Computed values

Al1 O5 Re1 (Cc) by DFT (r2SCAN) => magnetic moment 0.00 Bohr magnetons per atom